r2SCAN+rVV10, from the elastic constants predicts that Au2ScY [Fm-3m, cubic] has a longitudinal sound speed of a polycrystal of 3.64 km/s, a shear sound speed of a polycrystal of 1.50 km/s and a Debye temperature from the elastic constants of 182 K.

r2SCAN+rVV10, from the elastic constants predicts that Na2Mg2Hf6Tc5 [I4/mmm] has a longitudinal sound speed of a polycrystal of 3.52 km/s, a shear sound speed of a polycrystal of 1.95 km/s and a Debye temperature from the elastic constants of 222 K.